Calculated properties

HISS predicts that the Zn_Co defect in a sheet of AlCoCl₆ (1 in 4) (remark: doubtful) has an electron affinity of 8.86 eV.